Within PBEsol ΔSCF on r2SCAN+rVV10 geometries, an N atom (in C12H30MoN4; bonded to 2 C and Mo, and to W of the surface) of reacted Mo(NtBu)2(NMe2)2 (split into C10H24MoN3 (on W) and C2H6N (on W)) on pristine tungsten (110) substrate (adsorbate coverage of 0.67 per nm²) (remark: not checked against measurements; other products may be lower) is found to have a core-level N 1s binding-energy shift (relative to N bonded to 2 C and Mo in gaseous Mo(NtBu)2(NMe2)2, after adding the adsorbate-free surface's work function) of -0.05 eV.
Si on N's site next to Ti on Si's site in beta-Si3N4 in P63/m (charge +1, on the N site with 3 Si at 1.73 Å, atom: N with 2 Si at 1.71 Å and 1 Ti at 1.86 Å, 1.9 Å from the defect) was studied in PBEsol ΔSCF on r2SCAN geometries (remark: such values missed their lab check), where its ΔEB(N 1s) relative to the same site in the perfect lattice equals -0.09 eV and its N 1s core-level binding energy shift relative to the average over N sites in the perfect crystal equals 0.00 eV.
An N atom (bonded to 4 Ta at 2.06 to 2.38 Å and 1 La at 2.48 Å; bonded to the added La; in the electrode's outer plane) at La on Ta's site (0.8 Å outside the electrode's outer plane) in a stack of TaN(001)–amorphous Al2O3–TaN(001) junction with O added at an areal density of 4.8 nm⁻² was studied in PBEsol ΔSCF on r2SCAN geometries (remark: atoms' shifts narrowly missed their lab check; one small model of the interface; the stack has a lower, rebuilt form; includes a wider rearrangement of the stack; atoms move off their sites), where its N 1s chemical shift relative to the same atom in the absence of the defect equals -0.58 eV, its ΔEB^initial(N 1s) vs. the same atom without the defect equals -0.64 eV and its final-state term of ΔEB(N 1s) relative to the same atom in the defect-free model equals 0.06 eV.
Within r2SCAN ΔSCF on r2SCAN+rVV10 geometries, an N atom (in C4H11GaN2; bonded to 2 C and Ga; accepting an H bond from O; one of 2 alike) of the adsorbed product of the step O-Ga(NMe2)2* + H → O-Ga(NMe2)(NMeCH2)* + H2 (earlier: Ga(NMe2)3 monomer binds at O-H and loses NMe2 as HNMe2) on α-cristobalite SiO2(101) with 4.9 single silanols per nm² (coverage 0.61 per nm²) (remark: not checked against measurements; the product may have lower forms) is found to have a core-level N 1s binding-energy shift (relative to N bonded to 2 C and Ga in gaseous Ga(NMe2)3) of 0.73 eV, an initial-state part of the N 1s shift (relative to N bonded to 2 C and Ga in gaseous Ga(NMe2)3) of 1.24 eV and a final-state (screening) part of the N 1s shift (relative to N bonded to 2 C and Ga in gaseous Ga(NMe2)3) of -0.51 eV.